r²SCAN run on AgCl6CoRb2 (Fm-3m), neutral silver antisite on the rubidium site, 40-atom cell, from the pure elements finished: formation energy = 4.21 eV
HSE run on MgCd2Zn4Te7 (R3m), neutral Mg-on-Zn antisite (site 4 of 4), 42-atom cell finished: calculated largest eigenvalue gap in the neighborhood of the Fermi level = 1.850 eV, calculated energy separation between the highest filled and lowest empty states = 1.850 eV
GGA-PBEsol run on (10-10)-oriented Al3Ge2Sc3Zn surface (P-62m), 5.9 Å film finished: surface formation energy = 1.33 J m-2
r²SCAN+SOC run on GeLaSeY (R3m) (remark: doubtful: it includes the strain energy of another functional's geometry) finished: E_form = -1.65 eV atom⁻¹